Crystal & Space group & Case & Theory & Remark & Result \\
\hline
Sc6Te5 & C2/m & - & DFT (PBEsol) & - & average DOS within approximately ±0.4 eV of the Fermi level 0.905 states/eV per atom; highest phonon frequency at q = 0 for the cell used in the calculation 233.2 1/cm \\
lithia & P4$_{2}$/mnm & - & EV93 & - & calculated E$_{g}$^dir 4.089 eV \\
Co$_{4}$Ir & I4/m & - & r2SCAN meta-GGA & - & V/N 11.8 Å³ per atom \\
LiZr$_{3}$ & I4/mmm & V$_{\mathrm{Li}}$ (q = 0) defect, in the zirconium-rich limit, using a cell of 32 atoms & MACE-MPA-0 (machine-learned potential) & - & ΔE$_{f}$ 2.27 eV \\
Sr2La2MgIn3 & R3m & - & mBEEF & - & average DOS within approximately ±0.4 eV of the Fermi level 0.682 states/eV per atom \\
CoIrO$_{6}$Pb & P312 & Cu$_{\mathrm{i}}$ (q = 0) defect, supercell size: 27 atoms & DFT (PBEsol) & - & average DOS within approximately ±0.4 eV of the Fermi level 0.644 states/eV per atom; spin polarization near E$_{F}$ -5.12 %; total magnetic moment per cell 1.79 Bohr magnetons; largest atomic spin magnetic moment 0.295 Bohr magnetons \\
ordered K$_{0.5}$Rb$_{0.5}$SeO$_{4}$F & P1 & - & r²SCAN0 & doubtful: it includes the strain energy of another functional's geometry & energy relative to the composition-weighted average of RbSeO$_{4}$F and KSeO$_{4}$F in their P$\bar{1}$ forms 1.608 meV per atom \\
ordered In$_{0.25}$Al$_{0.75}$As$_{0.25}$Sb$_{0.75}$ & Cm & - & HSE06 hybrid DFT & - & length of lattice vector a 14.37 Å; length of lattice vector b 4.342 Å; c-axis length 7.523 Å; density 4.571 g/cc; ⟨d$_{NN}$⟩ 2.599 Å; lattice parameter β (conventional cell) 100.0 deg \\
Al$_{7}$CuPt$_{4}$ & R3m & - & AM05 & - & average DOS within approximately ±0.4 eV of the Fermi level 0.386 states/eV per atom \\
Au$_{4}$MgYZn$_{2}$ & R$\bar{3}$m & (11$\bar{2}$0) slab, film thickness 11.2 Å & HSE06 hybrid DFT & - & workfunction 4.18 eV \\
GaAl5 & P-3m1 & Pb substituting for Ga, 1 in 4 & r2SCAN meta-GGA & - & average DOS within approximately ±0.4 eV of the Fermi level 0.396 states/eV per atom \\
ordered BiSbSe$_{1.5}$Te$_{1.5}$ & P2/m & two-dimensional (2D) nanosheet, 1L & DFT-LDA & - & CBM depth below vacuum 5.19 eV \\
Al$_{9}$BaFe$_{2}$ & P6/mmm & Al$_{\mathrm{Fe}}$ (q = 0) defect, supercell size: 24 atoms & HSE06 hybrid DFT & - & average DOS within approximately ±0.4 eV of the Fermi level 0.210 states/eV per atom \\
ThCr2Si2-type As$_{2}$BaRu$_{2}$ & I4/mmm & (101) slab, film thickness 3.9 Å & PET-OMAD-S (machine-learned potential) & - & surface formation energy 1.34 J m-2 \\
GaPt$_{2}$Y & - & thin (10$\bar{1}$0)-oriented layer, ~11 Å thick, indexed on the ordered crystal's axes, outermost Pt replaced by Ni & WC & - & average DOS within approximately ±0.2 eV of the Fermi level 0.581 states/eV per atom \\
La$_{2}$NiSn$_{4}$ & Amm2 & (010) slab, film thickness 6.8 Å & DFT (PBEsol) & - & ⟨d$_{NN}$⟩ 2.767 Å; distance between the top and bottom atomic planes of the slab 5.292 Å; smallest interatomic separation 2.411 Å \\
Mn$_{3}$O$_{8}$Te & C2/m & N$_{\mathrm{O}}$ defect (site 1 of 3), x_N = 6.25% & r2SCAN meta-GGA & not the ground state & average DOS within approximately ±0.4 eV of the Fermi level 0.137 states/eV per atom; spin polarization near E$_{F}$ 94.83 %; total magnetic moment per cell 21 Bohr magnetons; largest atomic spin magnetic moment 3.365 Bohr magnetons \\
S$_{2}$Se$_{2}$SnW & Cm & two-dimensional (2D) nanosheet, N = 2 layers & HSE06 hybrid DFT & - & calculated band-gap energy 0.00 eV \\
Te$_{4}$Zr$_{5}$ & I4/m & Sb$_{\mathrm{Zr}}$ defect (12-fold site), site fraction 1/15 & r2SCAN meta-GGA & - & length of lattice vector a 10.99 Å; c-axis length 3.773 Å; mean dopant-site bond length (CN = 12) 3.199 Å; ΔV$_{atom}$/V$_{atom}$ -0.483 % \\
AcCsSSe & R3m & - & HSE06 hybrid DFT & - & calculated band-gap energy 3.56 eV \\
Ba$_{2}$O$_{5}$W & Pnma & Sb$_{\mathrm{W}}$ defect, site fraction 1/4 & r²SCAN+rVV10 & - & total magnetic moment per cell 1 Bohr magnetons; largest atomic spin magnetic moment 0.248 Bohr magnetons \\
Ag2In & P-62m & Cd substituting for In (site 1 of 2), 1 in 9 & DFT (PBEsol) & doubtful: the k-mesh, or the interpolation on it, may be too coarse & substitution energy E$_{sub}$ -0.27 eV \\
KV2Cl6 & P-31m & - & MS-PBEl & - & average DOS within approximately ±0.4 eV of the Fermi level 0.381 states/eV per atom; spin polarization near E$_{F}$ 100 %; largest atomic spin magnetic moment 2.306 Bohr magnetons \\
Cd$_{2}$HgS$_{6}$Zn$_{3}$ & P3m1 & As$_{\mathrm{S}}$ defect (next to 1 Hg and 3 Zn), site fraction 1/18 & N12 & doubtful: the moment doesn't fit the electron count, so bands are partly filled on this k-mesh & total magnetic moment per cell 0.556 Bohr magnetons; largest atomic spin magnetic moment 0.101 Bohr magnetons \\